Computed values

r2SCAN, with faces that a learned potential relaxed and DFT didn't gives Ca2Gd3Bi3TeO13 (space group C2/m) an E_form of a 5 nm particle from MLFF-relaxed slabs not re-relaxed in DFT of -2.378 eV per atom.
r2SCAN+rVV10 predicts that ZnTiN₂ (zinc titanium nitride) (space group Cc) has a bulk modulus of 172 GPa.